First-principles data

According to PBEsol, K_{Cs}⁰ in CsKO (space group C2/m) (36-atom cell) has a mean outward relaxation of the nearest neighbours around the defect of -0.002 Å and a largest host-atom relaxation distance of 0.033 Å.
At the r²SCAN level, Si_{Mo}⁰ in NbWMo2Si8 (space group I4/mmm) (24-atom cell) shows a mean outward relaxation of the nearest neighbours around the defect of 0.049 Å and a largest host-atom relaxation distance of 0.059 Å.
According to r²SCAN, V_{Ti}⁰ (next to 6 Ti and 8 W) in TiW (space group Pmmn) (32-atom cell) has a mean outward relaxation of the nearest neighbours around the defect of -0.049 Å and a largest host-atom relaxation distance of 0.154 Å.
According to r²SCAN, a neutral H vacancy in CaZnPH (space group P63mc) (32-atom cell) has a mean outward relaxation of the nearest neighbours around the defect of -0.059 Å and a largest host-atom relaxation distance of 0.059 Å.
At the r²SCAN level, Ag_{Sc}⁰ in Cs2ScAgF6 (space group Fm-3m) (40-atom cell) shows a mean outward relaxation of the nearest neighbours around the defect of 0.255 Å and a largest host-atom relaxation distance of 0.255 Å.
According to r²SCAN, a neutral Al vacancy (site 1 of 4) in Ti3Al7 (space group P-1) (30-atom cell) has a mean outward relaxation of the nearest neighbours around the defect of -0.021 Å and a largest host-atom relaxation distance of 0.074 Å.
According to r²SCAN, a neutral Au vacancy (site 4 of 5) in Au5In6Sb4 (space group P1) (30-atom cell) has a mean outward relaxation of the nearest neighbours around the defect of -0.154 Å and a largest host-atom relaxation distance of 0.445 Å.
According to r²SCAN, Cu_{Pd}⁰ in PdCuGaO4 (space group Imma) (28-atom cell) has a mean outward relaxation of the nearest neighbours around the defect of 0.004 Å and a largest host-atom relaxation distance of 0.059 Å.
According to PBEsol, Mo_{Mn}⁰ in MoMnIr2 (space group P4/mmm) (32-atom cell) has a mean outward relaxation of the nearest neighbours around the defect of 0.029 Å and a largest host-atom relaxation distance of 0.029 Å.
According to r²SCAN, V_{Ga}⁰ (site 3 of 5) in ordered Ga0.875Al0.125Sb (space group Pmm2) (32-atom cell) has a mean outward relaxation of the nearest neighbours around the defect of -0.233 Å and a largest host-atom relaxation distance of 0.249 Å.
According to r²SCAN, V_{Zn}⁰ (site 2 of 4) in ordered Hf0.25Zr0.75Zn2 (space group P3m1) (36-atom cell) (remark: doubtful: the result may have an error that comes from the set-up or the analysis) has a mean outward relaxation of the nearest neighbours around the defect of -0.041 Å.
At the PBEsol level, V_{Ti}⁰ (next to 12 Fe and 4 Ti) in Ti3Fe8Al (space group R3m) (36-atom cell) (remark: doubtful) shows a mean outward relaxation of the nearest neighbours around the defect of -0.026 Å and a largest host-atom relaxation distance of 0.157 Å.
According to r²SCAN, V_{Au}⁰ in Fe2Pd5Au (space group Pbam) (32-atom cell) has a mean outward relaxation of the nearest neighbours around the defect of -0.080 Å and a largest host-atom relaxation distance of 0.155 Å.
According to r²SCAN, a neutral Ru vacancy in Zr5Ru (space group P4/mmm) (24-atom cell) has a mean outward relaxation of the nearest neighbours around the defect of -0.025 Å and a largest host-atom relaxation distance of 0.048 Å.
According to r²SCAN, V_{Zr}⁰ (8-fold site) in Ni2Zr3Ge4 (space group C2/m) (27-atom cell) has a mean outward relaxation of the nearest neighbours around the defect of -0.123 Å and a largest host-atom relaxation distance of 0.203 Å.
According to r²SCAN, V_{Pd}⁰ in BaSrPd2Zn2 (space group P-3m1) (24-atom cell) has a mean outward relaxation of the nearest neighbours around the defect of 0.121 Å and a largest host-atom relaxation distance of 0.121 Å.
At the r²SCAN level, a neutral Si vacancy (site 3 of 3) in Si3CGe2 (space group Cm) (36-atom cell) (remark: doubtful: the result may have an error that comes from the set-up or the analysis) shows a mean outward relaxation of the nearest neighbours around the defect of 0.338 Å.
At the r²SCAN level, Ta_{Ti}⁰ in ZrTiTa2N4 (space group Pmm2) (32-atom cell) shows a mean outward relaxation of the nearest neighbours around the defect of -0.007 Å and a largest host-atom relaxation distance of 0.021 Å.
At the r²SCAN level, Sn_{Ag}⁰ (next to 10 Ag and 2 Sn) in Ag7Sn (space group Fm-3m) (32-atom cell) shows a mean outward relaxation of the nearest neighbours around the defect of 0.047 Å and a largest host-atom relaxation distance of 0.140 Å.
At the r²SCAN level, a neutral Ge vacancy (10-fold site) in Ti5Ge3 (space group Fmmm) (32-atom cell) shows a mean outward relaxation of the nearest neighbours around the defect of 0.048 Å and a largest host-atom relaxation distance of 0.092 Å.
At the r²SCAN level, a neutral Ni vacancy (site 1 of 2) in NbNi2 (space group P63/mmc) (36-atom cell) shows a mean outward relaxation of the nearest neighbours around the defect of -0.132 Å and a largest host-atom relaxation distance of 0.141 Å.
At the r²SCAN level, V_{La}⁰ (site 2 of 4) in H-type lanthanum disilicate (44-atom cell) shows a mean outward relaxation of the nearest neighbours around the defect of 0.164 Å and a largest host-atom relaxation distance of 0.492 Å.
At the PBEsol level, Si_{Sn}⁰ (site 2 of 2) in Sn2Si5CGe6 (space group P1) (28-atom cell) shows a mean outward relaxation of the nearest neighbours around the defect of -0.205 Å and a largest host-atom relaxation distance of 0.398 Å.
According to r²SCAN, Cu_{Si}⁰ in Cu2PdSiTe4 (space group I-42m) (32-atom cell) has a mean outward relaxation of the nearest neighbours around the defect of -0.013 Å and a largest host-atom relaxation distance of 0.062 Å.